We ran r2SCAN meta-GGA on Pb on In's site in ZnInGaO4 (space group R3m) (remark: this charge state isn't settled) and found that its distance between Pb and its nearest neighbor O in the +1 charge state is 2.19 Å, its Pb displacement from the ideal lattice site, charge state +1 is 0.01 Å, its distance between Pb and its nearest neighbor O in the 0 charge state is 2.30 Å, its Pb displacement from the ideal lattice site, charge state 0 is 0.10 Å, its distance between Pb and its nearest neighbor O in the -1 charge state is 2.43 Å and its Pb displacement from the ideal lattice site, charge state -1 is 0.22 Å.
When Pb replacing Zr in baddeleyite (ZrO2) is calculated with DD-RSH-CAM (remark: this charge state isn't settled), the distance between Pb and its nearest neighbor O in the +2 charge state is 2.08 Å, the Pb displacement from the ideal lattice site, charge state +2 is 0.23 Å, the distance between Pb and its nearest neighbor O in the 0 charge state is 2.10 Å, the Pb displacement from the ideal lattice site, charge state 0 is 0.04 Å, the distance between Pb and its nearest neighbor O in the -2 charge state is 2.25 Å and the Pb displacement from the ideal lattice site, charge state -2 is 0.13 Å.
When Pb replacing Ti in anatase TiO2 is calculated with r2SCAN meta-GGA (remark: this charge state isn't settled), the distance between Pb and its nearest neighbor O in the 0 charge state is 2.06 Å, the Pb displacement from the ideal lattice site, charge state 0 is 0.00 Å, the distance between Pb and its nearest neighbor O in the -2 charge state is 2.20 Å and the Pb displacement from the ideal lattice site, charge state -2 is 0.01 Å.
When Pb replacing Sn in inverse spinel Zn2SnO4 (space group P4122) is calculated with r2SCAN meta-GGA (remark: this charge state isn't settled), the distance between Pb and its nearest neighbor O in the +1 charge state is 2.11 Å and the Pb displacement from the ideal lattice site, charge state +1 is 0.03 Å.